DFT results

Compound & Space group & System & Functional & Remark & Be 1s XPS chemical shift vs. Be on the Al site (q = -1) [eV] \\
\hline
wurtzite AlN & P63mc & B on Al's site next to Be on Al's site, charge -1, atom: Be with 4 N at 1.79 to 1.98 Å, part of the defect & r2SCAN ΔSCF & such values missed their lab check, which had only other elements & 0.15 \\